HSE06 run on F3 O3 Rb3 W1 in R3, no. 146 finished: theoretical widest band gap in the vicinity of the Fermi level = 6.216 eV, theoretical HOMO-LUMO gap = 6.216 eV
vdW-DF2 run on Co3 Sc1 Ti2 (101) surface in P4/mmm, no. 123, 11.3 Å thick film (remark: doubtful: it includes the strain energy of another functional's geometry) finished: specific surface energy = 1.9 J/m^2
r2SCAN run on Al1 Ga1 Ni1 O4 in Imma, no. 74, neutral oxygen-site vacancy (next to 1 Al, 1 Ga and 2 Ni), 28-site supercell (remark: not the ground state) finished: cell spin magnetic moment = 8 μB, highest spin magnetic moment among all atomic sites = 1.658 μB
r2SCAN run on Ba3Cu2O6 in I4/mmm, (101) surface, 3.8 Å film finished: average DOS within approximately ±0.2 eV of the Fermi level = 0.810 states/eV per atom
mBEEF run on TiTaRuAl5 in P4/mmm finished: average DOS within approximately ±0.4 eV of the Fermi level = 0.603 states/eV per atom
r2SCAN run on B1 P2 Ti6 (10-10) surface in P-62m, no. 189, 5.6 Å thick film finished: specific surface energy = 2.4 J/m^2
r2SCAN run on Mg3 Pt1 Si2 Y3 in P-62m, no. 189, neutral yttrium antisite on the magnesium site, 27-site supercell finished: average outward movement of the atoms coordinating the defect site = 0.053 angstrom, largest displacement of a host atom = 0.089 angstrom
PBEsol run on Zr2AuZn in I4/mmm finished: average DOS within approximately ±0.4 eV of the Fermi level = 0.916 states/eV per atom
HSE06 run on BaAu2GaAl in I-4m2, (100) surface, 6.7 Å film finished: electron work function = 3.2 eV
HSE06 run on CaCd2 in P63/mmc, (10-10) surface, 15.4 Å film (remark: doubtful: it includes the strain energy of another functional's geometry) finished: specific surface energy = 0.7 J/m^2
HISS run on Cl3 Rb1 Sn1 in Amm2, no. 38 finished: theoretical bandgap = 1.4 eV
HSE06+D3(BJ) run on Ca1 P1 S3 in R-3, no. 148, neutral phosphorus antisite on the sulfur site, 40-site supercell finished: theoretical widest band gap in the vicinity of the Fermi level = 1.712 eV, theoretical HOMO-LUMO gap = 1.371 eV, cell spin magnetic moment = 1 μB, highest spin magnetic moment among all atomic sites = 0.363 μB
r2SCAN+SOC run on ordered YAs0.5Sb0.5 in R-3m, no. 166, hafnium at the yttrium position, 1 out of 14 (remark: doubtful: it includes the strain energy of another functional's geometry) finished: ΔE_sub = 1.7 eV
HSE06 run on Ga4 Mn5 Zn1 (101) surface in P4/mmm, no. 123, 7.9 Å thick film finished: theoretical bandgap = 0.0 eV
PBEsol run on F6 K2 Pd1 in P-3m1, no. 164, silver at the palladium position, 1 out of 6 finished: cell spin magnetic moment = 1 μB, highest spin magnetic moment among all atomic sites = 0.420 μB
LDA run on As3 B6 P1 Sb2 in P3m1, no. 156, neutral arsenic-site vacancy (site 3 of 3), vs. pure elements, 48 atoms/cell (remark: doubtful: it includes the strain energy of another functional's geometry) finished: defect formation energy = 5.4 eV